| crystal | symmetry | system | theory | result |
|---|---|---|---|---|
| SbSeS | C2/m | - | PET-OMat-S+D3(BJ) (machine-learned potential) | lowest zone-center optical phonon frequency (negative if imaginary) 27.64 1/cm |
| Pt4GeSi3 | Cmc21 | - | AM05 | volume per atom 15.1 A^3/atom |
| InB5P6 | P-62m | at 2 GPa | PBE+D3(BJ) | a-axis length 5.822 Å; c 6.597 Å; density ρ 3.042 g/cm^3; average nearest-neighbor distance ⟨dNN⟩ 1.905 Å; average distance from the In site to its 3 nearest neighbors 2.297 Å |
| cadmium fluoride | - | two-dimensional structure | PBEsol+D3 | average in-plane Young's modulus of the sheet 45.12 N/m |